| compound | symmetry | system | functional | remark | relative energy vs. the Cm ordering with 50% heteroatomic pairs [meV per atom] |
|---|---|---|---|---|---|
| MgZn2O3 | #8 | Cm site ordering, fraction of unlike pairs = 39% | PBEsol+U | doubtful: it includes the strain energy of another functional's geometry | 1.722 |
| ordered Sn0.1875Si0.3125Ge0.5 | #8 | Cm site ordering, fraction of unlike pairs = 46% | PET-OMat-S (machine-learned potential) | - | 15.79 |
| SnSSe | #8 | Cm site ordering, fraction of unlike pairs = 42% | r²SCAN | doubtful: it includes the strain energy of another functional's geometry | 0.307 |